{"compound": "rhombohedral As4 Li1 Y3 Zn1", "space_group": "R3m, rhombohedral", "method": "r2SCAN+rVV10", "density [g/cm³]": 5.37, "energy above competing phases [meV/atom]": 22, "cohesive energy [eV/atom]": 4.58, "states at Fermi level [per eV per atom]": 0.04}
{"compound": "tetragonal Ba1 Cs1 P1", "space_group": "P4/nmm, tetragonal", "method": "r2SCAN+rVV10", "density [g/cm³]": 4.00, "cohesive energy [eV/atom]": 3.06}
{"compound": "GeNbTe3", "space_group": "P3m1", "method": "r2SCAN+D4", "density [g/cm³]": 6.46, "energy above competing phases [meV/atom]": 80, "states at Fermi level [per eV per atom]": 0.48}
{"compound": "orthorhombic Hf1 N4 W2", "space_group": "Pbcm, orthorhombic", "method": "r2SCAN", "density [g/cm³]": 12.71, "cohesive energy [eV/atom]": 7.07}
{"compound": "rhombohedral Co1 Rh1 Se3", "space_group": "R-3, rhombohedral", "method": "r2SCAN+rVV10", "density [g/cm³]": 7.54, "energy above competing phases [meV/atom]": 36, "cohesive energy [eV/atom]": 4.19}
{"compound": "monoclinic Ir3 K1 Pt2 Te10 Tl2", "space_group": "C2/m, monoclinic", "method": "r2SCAN", "density [g/cm³]": 8.06, "energy above competing phases [meV/atom]": 73, "cohesive energy [eV/atom]": 3.77}
{"compound": "hexagonal Hf3 Sn1", "space_group": "P6_3/mmc, hexagonal", "method": "r2SCAN", "density [g/cm³]": 12.65, "energy above competing phases [meV/atom]": 36, "cohesive energy [eV/atom]": 5.84, "states at Fermi level [per eV per atom]": 0.68}
{"compound": "brannerite-type magnesium metavanadate", "method": "r2SCAN", "density [g/cm³]": 3.66, "energy above competing phases [meV/atom]": 13, "cohesive energy [eV/atom]": 5.77}
{"compound": "hexagonal Co1 N2 Re1", "space_group": "P6_3/mmc, hexagonal", "method": "r2SCAN", "density [g/cm³]": 11.88, "energy above competing phases [meV/atom]": 112, "cohesive energy [eV/atom]": 5.39, "states at Fermi level [per eV per atom]": 0.29}
{"compound": "tetragonal B2 Ge1 Mo4 Tc1", "space_group": "I4/mcm, tetragonal", "method": "r2SCAN", "density [g/cm³]": 9.43, "energy above competing phases [meV/atom]": 52, "cohesive energy [eV/atom]": 5.90, "states at Fermi level [per eV per atom]": 0.70}
{"compound": "hexagonal Ca1 N4 Ti3", "space_group": "P6_3/mmc, hexagonal", "method": "r2SCAN", "density [g/cm³]": 4.78, "energy above competing phases [meV/atom]": 18, "cohesive energy [eV/atom]": 6.18, "states at Fermi level [per eV per atom]": 0.27}
{"compound": "orthorhombic As1 Lu3 S1 Se1", "space_group": "Imm2, orthorhombic", "method": "r2SCAN+rVV10", "density [g/cm³]": 9.30, "energy above competing phases [meV/atom]": 13, "cohesive energy [eV/atom]": 5.68, "states at Fermi level [per eV per atom]": 0.35}